We ran r2SCAN+rVV10 on C10H12N2O3S (P-1, No. 2) and found that its conduction-band effective mass at 4° to the b direction is 3.7 mₑ, its electron effective mass me* at 18° to [10−1] is 13 mₑ and its electron effective mass me* at 6° to [101] is 32 mₑ.

When PbAs2O6 (P-31m, No. 162) is calculated with r2SCAN, the electron effective mass in the ab plane is 0.37 mₑ and the electron effective mass along c is 0.42 mₑ.

When Ag2CuPtO4 (P2/m) is calculated with r2SCAN, the conduction-band effective mass along b is 0.51 mₑ, the electron effective mass me* at 10° to [101] is 0.64 mₑ and the electron effective mass me* at 9° to [10−1] is 1.8 mₑ.

When AgMo3O6(PO4)2 (P21/m, No. 11) is calculated with r2SCAN+U, the conduction-band effective mass along b is 2.0 mₑ and the effective electron mass at 2° to the a direction is 16 mₑ.

When Li4PdHfO6 (lithium palladium hafnium oxide) (C2, No. 5) is calculated with r2SCAN, the electron effective mass me* at 6° to [101] is 1.2 mₑ, the conduction-band effective mass along b is 3.7 mₑ and the electron effective mass me* at 6° to [10−1] is 12 mₑ.

We ran r2SCAN+rVV10 on Bi2Sn3S8 (bismuth tin sulfide) (C2/m, No. 12) and found that its electron mass 11° off the ab-plane normal is 0.58 mₑ, its conduction-band effective mass along b is 0.73 mₑ and its effective electron mass at 11° to the a direction is 0.88 mₑ.

We ran r2SCAN+rVV10 on Cs2K3NaBr6 (cesium potassium sodium bromide) (C2/m, No. 12) and found that its electron mass 9° off the ab-plane normal is 0.38 mₑ, its effective electron mass at 9° to the a direction is 0.39 mₑ and its conduction-band effective mass along b is 0.40 mₑ.

We ran r2SCAN on Hf2Rh2BiSb (Pm) and found that its conduction-band effective mass along b is 1.1 mₑ, its conduction-band effective mass along the [10−1] axis is 1.1 mₑ and its conduction-band effective mass along the [101] axis is 1.2 mₑ.

We ran r2SCAN+rVV10 on C28H28Cl6Fe2N4O2S2 (P-1, No. 2) and found that its electron effective mass me* at 7° to [111] is 4.9 mₑ and its electron effective mass me* at 6° to [11−1] is 27 mₑ.

When RbCdP (P-6m2) is calculated with r2SCAN+rVV10, the electron effective mass in the ab plane is 0.065 mₑ and the electron effective mass along c is 0.34 mₑ.

When FrZnCrF6 (francium zinc chromium fluoride) (Imma, No. 74) is calculated with r2SCAN+U, the conduction-band effective mass along b is 0.92 mₑ.

When ScSi4B18C (C2/m, No. 12) is calculated with r2SCAN, the electron mass 21° off the ab-plane normal is 0.75 mₑ, the conduction-band effective mass along b is 0.77 mₑ and the electron effective mass me* at 7° to [10−1] is 1.1 mₑ.

When Pb2Mn3O8 (lead manganese oxide) (C2/m, No. 12) is calculated with r2SCAN+U+rVV10, the electron mass 13° off the c-axis is 1.1 mₑ, the conduction-band effective mass along b is 1.3 mₑ and the effective mass of conduction electrons along a direction inclined 13° to the reciprocal lattice vector a* is 1.9 mₑ.

When Ba3In2O6 (barium indium oxide) (I4/mmm, No. 139) is calculated with r2SCAN, the electron effective mass in the ab plane is 0.31 mₑ and the electron effective mass along c is 0.84 mₑ.

We ran r2SCAN+rVV10 on BiAl2Te4 (bismuth aluminum telluride) (P4/nnc, No. 126) and found that its electron effective mass in the ab plane is 1.1 mₑ and its electron effective mass along c is 0.99 mₑ.

When ScSAt (Pmmn, No. 59) is calculated with r2SCAN+rVV10, the conduction-band effective mass along b is 0.72 mₑ, the electron effective mass along c is 3.6 mₑ and the electron mass parallel to the a-axis is 5.6 mₑ.